Calculated properties

Task: estimate the PBEsol result for Ru in place of Sc at the Σ = 3 (112) symmetric tilt grain boundary (tilt axis [1$\bar{1}$0]) in L1_2 Al$_3$Sc (one solute atom per 1.64 nm²) (remark: not checked against measurements; the cut leaves faces that lie above the crystal's plain ones).
Answer: Rice-Wang change in work of separation per solute atom, solute at its most stable site on either fracture surface (negative if embrittling) -0.59 eV

Task: estimate the rev-vdW-DF2 result for SiH$_3$CH$_3$* → SiH$_2$CH$_3$* + H* over Si-terminated Mo$_3$Si(110) in the presence of 3.7 N(CH$_3$)$_2$ per nm² (1.35 nm² cell) (remark: the layer rearranges into a higher form than its reference, and a lower one may exist; the search may have missed a lower arrangement of the layer).
Answer: stretched Si-H bond length in the TS geometry (bond breaking) 2.44 Å, transition-state imaginary-mode wavenumber with immobile slab atoms, sign dropped 232 cm^-1, net adsorbate charge at the transition state from Bader analysis -0.56 e and zero-point energy correction to the forward activation energy -0.08 eV

Task: estimate the PBEsol on rescaled r2SCAN geometries result for the Ta_Mo-O_i pair in Mo (molybdenum) (space group Im$\bar{3}$m) (108-site supercell) (remark: not checked against measurements; only an order of magnitude, with no vibrational entropy).
Answer: equilibrium log₁₀[c$_{pair}$/(c$_1$ c$_2$)] in dilute solution at 100 °C (c$_1$ and c$_2$ for unpaired atoms, all concentrations per host atom) 4.3 and equilibrium log₁₀[c$_{pair}$/(c$_1$ c$_2$)] in dilute solution at 400 °C (c$_1$ and c$_2$ for unpaired atoms, all concentrations per host atom) 2.7

Task: estimate the r2SCAN on r2SCAN+rVV10 geometries result for a C atom (bonded to 3 H and C; one of 2 alike) of intact adsorbed iPrOH on bare, unpassivated (100) MgO (coverage 0.71 per nm²).
Answer: C Bader charge (ground state) -0.01 e, net Bader charge of the core-ionized carbon atom, core-hole charge included -1.08 e, screening electrons gained by the adsorbate with the core hole (Bader count, which overstates charge transfer) 0.08 and CLS_max − CLS_min for C 1s over like atoms (initial state) 0.07 eV

Task: estimate the r2SCAN molecular dynamics result for one impact of a neutral 5 eV Cl atom on rearranged form of amorphous Si3N4 with NH2 and NH (incident along the normal, on a line that passes 1.12 Å from N 4.2 Å below the top and 0.41 Å from Si 5.2 Å below the top, slab at 0 K, depths below the host's highest atom, negative above it) (remark: one trajectory, not a mean; a learned potential made the glass).
Answer: total kinetic energy of the slab atoms after 74.8 fs 0.92 eV, total kinetic energy of the slab atoms after 85.3 fs 1.22 eV, total kinetic energy of the slab atoms after 131.8 fs 1.56 eV, total kinetic energy of the slab atoms after 182.8 fs 1.74 eV, total kinetic energy of the slab atoms after 253.3 fs 1.47 eV and total kinetic energy of the slab atoms after 310.3 fs 1.41 eV

Q: What does rev-vdW-DF2 give for RuCl₄ adsorbed on the Ru(0001) surface precovered with 7.9 × 10^14 NH/cm² (1.02 nm² cell) (remark: this method missed its lab check on clean surfaces; it may split as it lands)?
A: The shift in adsorption energy vs. the clean surface (positive if weaker) is 1.40 eV.

Q: What does r2SCAN+rVV10 give for pyridine adsorbed on diamond(111), with one H on each top C atom (coverage 1.14 per nm², intact)?
A: The E$_{def}$,surf is 0.00 eV, the adsorbate contribution to the deformation energy is 0.00 eV, the interaction energy of the deformed adsorbate and surface is -0.41 eV and the E$_c$^nl contribution to E$_{ads}$ is -0.32 eV.

Task: estimate the r2SCAN result for Nb at the coincidence interface of Mo(110) with Ti(0001) (one solute atom per 1.05 nm², matched at 15:14 surface cells, rotated by 0.4°, Ti strained by 1.4% and -0.6%) (remark: not checked against measurements; an idealized interface, with no sites tried inside the Ti; the partner has distorted; may depend strongly on the coverage).
Answer: min E$_{seg}$ vs. substitutional solute in bulk Mo (E$_{seg}$ < 0: segregation favored) -0.03 eV

Task: estimate the r2SCAN ΔSCF on HSE06 geometries result for an O atom (bonded to 1 Ga at 1.88 Å, 2 Zn at 1.95 to 2.05 Å and 1 In at 2.31 Å; 5.3 Å from the defect's centre; 6.9 Å into the amorphous In3GaZn2O8 from the other interface) at an O vacancy with added 2 F (charge 0; 6.6 Å into the amorphous In3GaZn2O8 from the interface) in a stack of amorphous Al2O3 on amorphous In3GaZn2O8 (remark: atoms' shifts narrowly missed their lab check; one small model of the interface; includes a wider rearrangement of the stack).
Answer: E$_B$ − ⟨E$_B$⟩ for O 1s (average taken inside the amorphous In$_3$GaZn$_2$O$_8$ without the defect) 1.15 eV

Task: estimate the r2SCAN+rVV10 result for a free-standing (0001) film of 6 cation layers cut from wurtzite (P63mc) GaN (2×2 cell, with 4 × (F⁻ added on the positive face and H⁺ added on the negative face) per 35 Å² cell) (remark: not checked against measurements; the relaxation didn't fully converge).
Answer: d_1,2 (cation layers numbered from the P+ surface) 2.667 Å, d_2,3 (cation layers numbered from the P+ surface) 2.613 Å, d_3,4 (cation layers numbered from the P+ surface) 2.610 Å, d_4,5 (cation layers numbered from the P+ surface) 2.611 Å and d_5,6 (cation layers numbered from the P+ surface) 2.617 Å

Task: estimate the LAK on r2SCAN geometries result for an In atom (bonded to 6 O; 3.87 Å from the defect) at an O vacancy with one H 6.8 Å away (charge +1; as H on metal; the missing O was bonded to 2 In, 1 Ga and 1 Zn; the metals nearest to the vacant site are Zn at 1.9 Å, In at 1.9 Å, Ga at 2.3 Å, In at 2.5 Å and In at 3.4 Å) in amorphous In-Ga-Zn oxide (In:Ga:Zn = 3:2:1) (remark: such values missed their lab check, which had only other elements; a learned potential made the glass; includes a lasting rearrangement of the glass).
Answer: ¹¹⁵In NQCC (C_Q) -225 MHz

Q: What does r2SCAN on r2SCAN+rVV10 geometries give for a C atom (in C2H3O2; bonded to 2 O and C) of reacted acetic acid (split into C2H3O2 (on Hf) and H (on O)) on bare a-HfO$_2$ (coverage 0.84 per nm²) (remark: one small patch, and a learned potential made the glass; other products may be lower)?
A: The C Bader charge (ground state) is 1.64 e.

Q: What does ωB97M-V//ωB97X-D3(BJ) give for the gas-phase dissociation WOCl4(py)⁺ → WOCl4⁺ + pyridine (py: pyridine) (remark: not checked against measurements)?
A: The dissociation energy D_0 is 2.04 eV.

Q: What does HSE06 give for a Ti–Hf defect pair (Ti$_{\mathrm{Al}}$–Hf$_{\mathrm{Al}}$) in AlN (aluminum nitride) (charge +1, spin 1/2, about Cs symmetry, nucleus: Ti with 4 N at 1.94 to 2.08 Å, part of the defect and with the most spin) (remark: not checked against measurements)?
A: The ⁴⁷Ti QCC is -31.6 MHz and the η is 0.23.

Task: estimate the r2SCAN+rVV10 result for the band of the O-H stretch of weakly hydrogen-bonded OH bonded to Si (the lower in wavenumber of 2 such; 2 modes per cell) at the reacting site before the step O-H* + HfBr4 → O-HfBr3* + HBr on α-cristobalite SiO2(101) with 4.9 single silanols per nm² (1.6 nm² cell) (remark: not checked against measurements).
Answer: surface-normal component of the infrared intensity per cell 37 km/mol

Task: estimate the TASK on r2SCAN geometries result for rutile GeO2 (P42/mnm) with Ce on 2.08% of the Ge sites (7.5×10²⁰ cm⁻³) (periodic array of neutral dopants, at the undoped r2SCAN lattice, site symmetry mmm, no spin-orbit coupling) (remark: not checked against measurements; another form is close in energy, and other methods may prefer it).
Answer: conduction band velocity normalized to the undoped band's at the level one electron per dopant would reach (corrected for the dopant array's band folding) 0.98, unfolded CB spectral weight at E$_F$ assuming 1 e⁻ per dopant 92 %, proportion of conduction-band wavefunction weight on Ce sites at E$_F$ assuming one electron per dopant 1.0 % and replaced-atom character of the undoped conduction band at the energy corresponding to a filling of one electron per dopant 1.2 %

Q: What does HSE06 on r2SCAN geometries give for an O atom (bonded to 3 In and 1 Ga at 1.91 to 2.38 Å) in amorphous In-Ga-Zn oxide (In:Ga:Zn = 3:1:1) (defect-free, quenched sample 8) (remark: such values missed their lab check; a learned potential made the glass)?
A: The C_Q(¹⁷O) is 2.92 MHz.

Q: What does binary-encounter-Bethe (BEB) theory on G0W0 levels//ωB97X-D3(BJ) give for gaseous SiH(NEt2) (name: (diethylamido)hydridosilicon) (remark: not checked against measurements)?
A: The electron energy at the peak of the ionisation cross section is 68 eV.

Q: What does r2SCAN on HSE06 geometries give for a vacancy–Hf defect pair (V$_{\mathrm{O}}$–Hf$_{\mathrm{Al}}$) in theta-alumina (space group C2/m) (charge 0, spin 1/2, on the Al site with 6 O at a mean 1.93 Å and the O site with 3 Al at a mean 1.79 Å, about Cs symmetry, nucleus: O with 2 Al at 1.75 to 1.89 Å and 1 Hf at 2.07 Å, 2.07 Å from the atom with the most spin, mean of 2 alike) (remark: the sign means little, as η is near 1)?
A: The ¹⁷O quadrupole coupling constant is -2.24 MHz.

Task: estimate the r2SCAN result for a C–Sb defect pair (C$_{\mathrm{i}}$–Sb$_{\mathrm{Si}}$) in Si (silicon) (in its lowest form at each charge).
Answer: (1+/0) level relative to the valence band maximum 0.36 eV, pressure coefficient of ε(+1/0) − E$_V$ -12 meV/GPa and linear pressure coefficient of E$_{CBM}$ − ε(+1/0) -6 meV/GPa

Q: What does RPBE give for Al migration by the vacancy mechanism in Pt (space group Fm-3m) (path: the lowest for long-range travel, on Pt's site, paired with a vacancy of Pt) (remark: the same calculation in PBEsol missed its lab check)?
A: The lowest principal component of the activation elastic dipole tensor, transition state minus the orientation average of the ground state (positive if the crystal expands) is 1.1 eV, the middle principal value of the elastic dipole difference between the transition state and the orientational average of the ground state, positive for expansion is 2.0 eV and the largest eigenvalue of ΔP$_{ij}$ = P$_{ij}$(saddle) − ⟨P$_{ij}$(ground state)⟩ averaged over orientations (positive for lattice expansion) is 7.8 eV.

Q: What does r2SCAN+rVV10 give for a vacuum-separated Hf$_{0.5}$Zr$_{0.5}$O$_2$ (100) slab containing 8 cation planes and constructed from the tetragonal structure (space group P42/nmc) (indexed on a 3.6 × 3.6 × 5.2 Å cell, Hf and Zr in alternate planes, with 1 × (3 O replaced by 2 N) on each face per 37 Å² cell) (remark: not checked against measurements; it may have no barrier to the lower form; only metastable; the k-mesh can miss a band edge)?
A: The surface ionization potential on the side where the vacuum level lies higher is 5.67 eV, the ionization energy of the surface with the lower vacuum level is 5.45 eV, the higher-vacuum-level-side electron affinity is 2.22 eV, the E$_{EA}$ on the low-vacuum-level side of the slab is 2.00 eV and the theoretical VBM–CBM gap (counting any surface states) is 3.5 eV.

Task: estimate the PW6B95-D3(BJ)//ωB97X-D3(BJ) result for the gas-phase ligand exchange WF6 + GeH4 → WHF5 + GeH3F (remark: not checked against measurements).
Answer: 298 K activation enthalpy for the singlet channel measured from the separated-reactant asymptote 130.4 kJ/mol

Q: What does RPBE give for Zn occupying an Al site at the coincidence-site-lattice Σ5 (310)[001] symmetric tilt boundary in θ-CuAl$_2$ (one solute atom per 0.91 nm²) (remark: not checked against measurements)?
A: The min E$_{seg}$ vs. substitutional solute in bulk CuAl$_2$ (E$_{seg}$ < 0: segregation favored) is -0.17 eV.

Task: estimate the LAK on r2SCAN geometries result for an O atom (bonded to 2 Ga and 1 Zn; 2.65 Å from the defect) at an O vacancy with one H 3.1 Å away (charge -1; as H on metal; the missing O was bonded to 2 Ga and 1 Zn; the metals nearest to the vacant site are In at 1.8 Å, Zn at 2.1 Å, Ga at 2.7 Å, In at 3.0 Å and Ga at 3.1 Å) in amorphous In-Ga-Zn oxide (In:Ga:Zn = 1:1:2) (remark: such values missed their lab check; a learned potential made the glass; it may ionize in a larger cell; metals trap two of the electrons, and in HSE06 such forms are almost never as stable as charge +1).
Answer: C_Q(¹⁷O) -3.47 MHz

Q: What does RPBE-D3(0) on r2SCAN+rVV10 geometries give for an isolated H atom on unsupported graphene with a DV defect (remark: barely checked against measurements)?
A: The adsorption energy E$_{ads}$ at the most favourable site (referenced to the free atom, positive means bound) is 2.03 eV.

Q: What does r2SCAN give for a Zn atom (with a share of the trapped electrons; neighbours O at 1.90, 2.01 and 2.46 Å; nearest metal Ga at 2.36 Å; 2.55 Å from the defect) at interstitial H (charge -1; as a hydroxyl; nearest metals Ga at 2.4 Å, Zn at 2.5 Å, Zn at 2.6 Å, Zn at 2.6 Å and Ga at 2.7 Å) in amorphous Ga-Zn oxide (Ga:Zn = 2:1) (remark: such values missed their lab check; a learned potential made the glass; metals trap two of the electrons; includes a lasting rearrangement of the glass)?
A: The C_Q(⁶⁷Zn) is 38.7 MHz and the quadrupole asymmetry parameter η is 0.61.

Q: What does HSE06 on r2SCAN geometries give for an O atom (bonded to 1 In and 2 Ga; 3.71 Å from the defect) at interstitial H (charge +1; as a hydroxyl; nearest metals Ga at 2.4 Å, In at 2.8 Å, Ga at 2.8 Å, In at 3.0 Å and Ga at 3.1 Å) in amorphous InGaO_x (In/Ga = 1/2) (remark: such values missed their lab check; a learned potential made the glass)?
A: The C_Q(¹⁷O) is 5.88 MHz.

Q: What does DD-RSH-CAM give for Zn-site Ba (Ba$_{\mathrm{Zn}}$) in Zn$_3$MgSe$_4$ (space group P$\bar{4}$3m) (an ordered alloy)?
A: The (1+/0) level relative to the valence band maximum is 0.34 eV and the (1+/0) level's depth below the conduction band minimum is 3.03 eV.

Task: estimate the HSE06 result for V_O–2F complex near the interface of m-HfO$_2$(001) on a-SiO$_2$ (0.6 Å into the amorphous SiO2 from interface 1) (remark: one site in one model; a metastable level; this method missed its lab check).
Answer: (+1/0) charge transition level above the VBM of monoclinic HfO$_2$ 0.85 eV, (0/-1) charge transition level above the VBM of monoclinic HfO$_2$ 5.65 eV and (-1/-2) charge transition level above the VBM of monoclinic HfO$_2$ 4.96 eV

Task: estimate the LC-ωPBE-D3(BJ)/SMD//B3LYP-D4 result for Ga–N bond cleavage in Ga(OH)$_2$(H$_2$O)-NH$_2$ (a cluster model of GaN) by HF in aqueous solution (3 further explicit waters, etchant at 1 mol/L, a path on which the metal first binds the new group) (remark: this method missed its lab check; includes the metal's uptake of water; the metal may hold too few waters).
Answer: reactant-complex free energy at 25 °C, referenced to the free reactants 7.5 kJ/mol

Q: What does r2SCAN on HSE06 geometries give for a Be–Al defect pair (Be$_{\mathrm{Si}}$–Al$_{\mathrm{Si}}$) in 4H-silicon carbide (4H polytype, charge -1, spin 1, on the hexagonal site of Si and the hexagonal site of Si, about C1 symmetry, nucleus: C with 3 Si at 1.86 to 1.88 Å and 1 Be at 1.90 Å, 3.2 Å from the atom with the most spin) (remark: the ground state is unsure; in a test radical the isotropic part was over 25% off the all-electron value)?
A: The ¹³C isotropic hyperfine parameter a$_{iso}$ is 31.9 MHz and the dipolar ¹³C hyperfine coupling constant T (A∥ = a$_{iso}$ + 2T) is 10.8 MHz.